[DFT-HSE06] Cu₂CdSnSe₃S (space group Cm), temperature: 300: lattice thermal conductivity in its best direction at 300 K by the Boltzmann equation in HSE06 = 5.31 W/(m K), mean lattice thermal conductivity with one isotope of each element at 300 K by the Boltzmann equation in HSE06 = 4.99 W/(m K), share of the heat-carrying phonons' scattering that is by four-phonon collisions at 300 K by the Boltzmann equation in HSE06 = 18.6 %, free path beyond which half of the heat is carried at 300 K by the Boltzmann equation in HSE06 = 251.6 nm, lattice thermal conductivity along a at 300 K by the Boltzmann equation in HSE06 = 5.24 W/(m K), lattice thermal conductivity along b at 300 K by the Boltzmann equation in HSE06 = 5.06 W/(m K)
[vdW-DF-cx] Zr₂Zn (space group I4/mmm): density = 6.94 g/cm³, energy above competing phases = 21 meV/atom, states at Fermi level = 1.16 per eV per atom
[r²SCAN+U] MnIn₂F₆ (space group Pnma): largest atomic moment = 4.24 μB, magnetisation = 0.00 T, lead of parallel spins over the best other order = -4 meV per magnetic atom
[Boltzmann equation in r²SCAN] orthorhombic LaScO₃: share of the lattice thermal conductivity that is tunnelling between modes at 300 K by the Boltzmann equation in r2SCAN = 8.54 %, ratio of the lattice thermal conductivity in r2SCAN at 300 K in the best direction to that in the worst = 1.17, lattice thermal conductivity in r2SCAN at 300 K in the worst direction = 4.71 W/(m K), mean width of the phonons, as a share of their frequency, in r2SCAN at 300 K = 2.6 %, mean lattice thermal conductivity at 300 K by the Boltzmann equation in r2SCAN = 5.13 W/(m K)
[r²SCAN+rVV10] Sr₂As (space group I4/mmm): volume = 32 Å³/atom
[r²SCAN+rVV10, harmonic] SrPtSn (space group Pnma): lowest phonon among the waves that double the cell (negative if imaginary) by r2SCAN = 34 cm⁻¹, highest phonon at Γ without the LO shift by r2SCAN = 172 cm⁻¹, lowest optical phonon at Γ (negative if imaginary) by r2SCAN = 46 cm⁻¹, mean phonon frequency by r2SCAN = 108 cm⁻¹, zero-point energy by r2SCAN = 20.2 meV per atom, ratio of the lowest phonon gap's upper edge to its lower by r2SCAN with dispersion forces (1 if there is no gap) = 1
[DFT-r2SCAN] Cs₁₂Rb₃Au₄ (space group Im3̄m): magnetic moment = 0.0 μB/atom
[the Boltzmann equation for a metal (on r²SCAN's electron-phonon coupling, with PBEsol's spin-orbit correction)] Ba2PdSn6 (space group Amm2), spin-orbit: if heavy: phonon-limited resistivity at 300 K in r2SCAN, with any correction for spin-orbit coupling = 68.26 μΩ cm, phonon-limited resistivity at 300 K along the best direction = 45.21 μΩ cm, ratio of the highest to the lowest resistivity by direction = 15.57, mean free path of electrons at 300 K in r2SCAN, with any correction for spin-orbit coupling = 3.5 nm, Drude lifetime of the electrons at 300 K in r2SCAN, with any correction for spin-orbit coupling = 4.5 fs, resistivity at 300 K of a square wire 8 nm wide in r2SCAN, with any correction for spin-orbit coupling = 63.6 μΩ cm
[PBE0] Na2TiNbSi2O8(PO4) (space group Cc): computed band gap = 5.4 eV
[DFT-HSE06] Ca₂NbO₄ (space group Pbam): volume = 13 Å³/atom
[r²SCAN+U] Li4Mn3Ti5O16 (space group Cm) (remark: the magnetic order is undecided): largest atomic moment = 4.04 μB, magnetisation = 0.20 T, lead of parallel spins over the best other order = -25 meV per magnetic atom
[r²SCAN+rVV10] Cu₂AlBS₄ (space group I4̄): shear modulus = 50 GPa, Young's modulus = 129 GPa
[r²SCAN+rVV10] Ta₂MnB₂ (space group P4/mbm): bulk modulus = 265 GPa
[r²SCAN+rVV10] MgHgCd2Se4 (space group I-42m), (001) surface: surface energy = 0.6 J/m2
[DFT-r2SCAN] Rh₄GeAs₃ (space group Pm): volume = 15 Å³/atom
[DFT-r2SCAN] Sc₂O₂S(101̄0) surface (space group P6₃/mmc): ionization potential = 6.0 eV
[r²SCAN+U] Mg₃₀ZnSnO₃₂ (space group P4/mmm): computed band gap = 2.6 eV
[DFT-HSE06] InGaO₃ II: computed band gap = 3.3 eV [measured: InGaO3 (β-Ga2O3 type, C2/m): band gap 3.3 eV (approximate)]
[DFT-r2SCAN] CuGeAsTe (space group R3m): free path beyond which half of the heat is carried at 300 K by the Boltzmann equation in r2SCAN = 66.0 nm, share of the heat-carrying phonons' scattering that is by four-phonon collisions at 300 K by the Boltzmann equation in r2SCAN = 11.5 %
[r²SCAN+U] Sr8V6O19 (space group C2): largest atomic moment = 1.39 μB, magnetisation = 0.00 T, lead of parallel spins over the best other order = -13 meV per magnetic atom
[DFT-r2SCAN] Tm₂O₂(CN₂) (space group P3̄m1): volume = 13 Å³/atom
[DFT-r2SCAN] ZrAgZn(112̄4) surface (space group P6₃/mmc): surface energy = 1.5 J/m2
[DFT-HSE06] NaErTe₂ (space group R3̄m) (remark: 4f levels left out): computed least direct gap = 3.07 eV
[r²SCANh] RbPd₃O₆ (space group C2/m): computed least direct gap = 1.64 eV, computed band gap with spin-orbit coupling = 1.56 eV, density = 5.07 g/cm³, energy above competing phases = -3 meV/atom